According to PET-OMAD-S (machine-learned potential), TiMo4(0001) surface (space group R-3m) (slab thickness = 9.1 Å) has a surface energy of 3.01 J m-2. At the HSE12 level, RuRh4Al5(110) surface (space group P4/mmm) (slab thickness = 8.4 Å) shows a density of states N(E) averaged over approximately EF ± 0.2 eV of 0.255 states/eV per atom. At the DFT (PBEsol) level, a neutral vacancy on the In sublattice (site 5 of 5) in In5GaP2As4 (space group P3m1) (calculated in a cell of 48 atoms) shows a calculated highest occupied to lowest unoccupied eigenvalue gap of 0.000 eV. According to DFT (PBEsol), H4FeNBr3 (space group P6_3) has a density of states N(E) averaged over approximately EF ± 0.4 eV of 0.363 states/eV per atom, a near-EF spin polarization of -99.95 % and a maximum local spin moment of 3.475 Bohr magnetons. According to DFT (LDA), the (010) surface of CsAsH (space group C2/m) (8.5 Å film) (remark: doubtful: it includes the strain energy of another functional's geometry) has a surface energy of 0.49 J m-2. According to MS0, Mg on the Zr site in AlB2-type ZrB2 (space group P6/mmm) (substitution level 1/8) (remark: doubtful: it includes the strain energy of another functional's geometry) has a substitution energy of 2.95 eV. According to PBEsol+D3(BJ), MgCd2STe2(010) surface (space group Cm) (slab thickness = 11.0 Å) has a calculated bandgap of 1.88 eV. At the hybrid DFT (HSE06) level, the neutral In self-interstitial in InCrGaF6 (space group C2) (calculated in a cell of 27 atoms) shows a calculated largest Eg near the Fermi energy of 2.279 eV, a calculated highest occupied to lowest unoccupied eigenvalue gap of 2.279 eV, a total spin magnetic moment of the cell of 11 Bohr magnetons and a maximum local spin moment of 3.275 Bohr magnetons. At the DFT (LDA) level, Se substituting for Ge in chalcopyrite CdGeP2 (space group I-42d) (1 in 8) shows a calculated largest Eg near the Fermi energy of 0.439 eV and a calculated highest occupied to lowest unoccupied eigenvalue gap of 0.439 eV. Measurements on undoped CdGeP2 (I-42d) find a band gap of 1.8 eV. According to rev-vdW-DF2, Ti3InAl2(110) surface (space group P4/mmm) (slab thickness = 8.1 Å) (remark: doubtful: it includes the strain energy of another functional's geometry) has a surface energy of 1.69 J m-2. According to WC, a neutral S-on-Ti antisite in a sheet of TiS3 (32-atom cell) (remark: doubtful) has a VBM depth below vacuum of 5.08 eV. At the DFT (r2SCAN) level, P substituting for As in Sc2CoAs (space group Amm2) (1 in 6) shows a density of states N(E) averaged over approximately EF ± 0.4 eV of 0.680 states/eV per atom. At the r2SCAN+rVV10 level, a neutral vacancy on the Fe sublattice in Ti4FeZn (space group P4/mmm) (calculated in a cell of 24 atoms) shows a density of states N(E) averaged over approximately EF ± 0.4 eV of 0.784 states/eV per atom. At the HSE12 level, Mg4Pd5Cu(101) surface (space group P4/mmm) (slab thickness = 12.3 Å) shows an electron work function of 3.62 eV. At the DFT (r2SCAN) level, the (001) surface of Tl2CdGeS4 (space group I-42m) (6.5 Å film) shows an electron affinity of 5.51 eV. At the LAK level, SrMgGe (space group Pnma) shows a calculated largest Eg near the Fermi energy of 0.326 eV and a calculated highest occupied to lowest unoccupied eigenvalue gap of 0.326 eV.